At the transition-state theory on RPBE with r²SCAN+rVV10's prefactor level, a single molybdenum adatom on Cu(111) whose surface layer is a quarter Mg (remark: not checked against measurements; the added element's arrangement is assumed) shows a rate per path of hopping in the easiest direction (25 °C) of 760 s⁻¹, a rate per path of hopping in the easiest direction (100 °C) of 64000 s⁻¹, a rate per path of hopping in the easiest direction (250 °C) of 1e+07 s⁻¹ and a rate per path of hopping in the easiest direction (400 °C) of 1.6e+08 s⁻¹.
According to transition-state theory on RPBE with PBEsol's prefactor, a single copper adatom on Ru(0001) whose surface layer is a quarter Zn (remark: not checked against measurements; the added element's arrangement is assumed) has a rate per path of hopping in the easiest direction (25 °C) of 5.4e+06 s⁻¹, a rate per path of hopping in the easiest direction (100 °C) of 6.9e+07 s⁻¹, a rate per path of hopping in the easiest direction (250 °C) of 1.3e+09 s⁻¹ and a rate per path of hopping in the easiest direction (400 °C) of 6.3e+09 s⁻¹.
According to transition-state theory on RPBE with r²SCAN+rVV10's prefactor, a single Ag adatom on a monolayer of Ag adopting the in-plane lattice of W(110) (remark: not checked against measurements; the clean slab's structure differs between functionals; the added element's arrangement is assumed; only a scale, as the barrier is under 3 kT) has a rate per path of hopping in the easiest direction (400 °C) of 8.7e+10 s⁻¹.
At the transition-state theory on PBEsol with r²SCAN+rVV10's prefactor level, a single Ru adatom on Mo(110) with Ni in a quarter of its top layer (remark: not checked against measurements; the added element's arrangement is assumed) shows a rate per path of hopping in the easiest direction (25 °C) of 0.036 s⁻¹, a rate per path of hopping in the easiest direction (100 °C) of 21 s⁻¹, a rate per path of hopping in the easiest direction (250 °C) of 31000 s⁻¹ and a rate per path of hopping in the easiest direction (400 °C) of 1.8e+06 s⁻¹.